compound	space group	case	theory	surface energy [J/m²]
LaPdGa2Si	Imm2	(100) slab, 6.3 Å thick layer	PET-MAD-S 1.6 (machine-learned potential)	1.12